DFT-LDA gives FeB-type lanthanum monosilicide in #62 a net spin moment of 0.00 μ_B/atom.